Simulation summary

0°-aligned WS2/WS2 bilayer (bottom layer AbA, top layer BcB), stacking order: bottom → top, anions: uppercase | HSE06 on r²SCAN+rVV10 geometries (remark: not checked against measurements) | calculated band gap 1.91 eV